tetragonal Rb₄TeO₅(121) (I4, tetragonal) by r²SCAN → γ_surf 0.39 J/m^2
Ta4CoC2 (Cmcm), (001) surface by r²SCAN → γ_surf 3.01 J/m^2
orthorhombic TaHf₃N₂(100) (Cmcm, orthorhombic) by r²SCAN → γ_surf 2.53 J/m^2
monoclinic Cs₂SiSe₂S(111̄) (C2/m, monoclinic) by r2SCAN+rVV10 → γ_surf 0.22 J/m^2
orthorhombic Dy₂SrO₄(100) (Pnma, orthorhombic) by r²SCAN → γ_surf 1.18 J/m^2
orthorhombic AgSmAs₂(401) (Pnma, orthorhombic) by r²SCAN → γ_surf 0.97 J/m^2
ilmenite-type VCuO₃(101̄7) (R3̄, rhombohedral) by r²SCAN → γ_surf 0.62 J/m^2
triclinic TaSb₃O₇(101̄) (P1̄, triclinic) by r2SCAN+rVV10 → γ_surf 0.41 J/m^2
double perovskite NbAlCa₂O₆(111) by r²SCAN → γ_surf 1.51 J/m^2
orthorhombic Bi₂PdK₂(010) (Cmcm, orthorhombic) by r2SCAN+rVV10 → γ_surf 0.27 J/m^2
monoclinic W₂PbO₈(010) (P2/c, monoclinic) by r²SCAN → γ_surf 0.52 J/m^2
orthorhombic Ga₃CuSc₂(110) (Pmm2, orthorhombic) by r²SCAN → γ_surf 1.29 J/m^2
alpha-zinc orthovanadate(131) by r²SCAN → γ_surf 0.69 J/m^2
monoclinic Bi₅Sn₂Na₄(112) (P2/m, monoclinic) by r2SCAN+rVV10 (remark: perhaps lowered by a distortion) → γ_surf 0.31 J/m^2
orthorhombic InBiBa₄O₈(100) (Cmmm, orthorhombic) by r²SCAN → γ_surf 0.87 J/m^2
monoclinic MgCu₂GeSeS₃(001) (Cm, monoclinic) by r²SCAN → γ_surf 0.40 J/m^2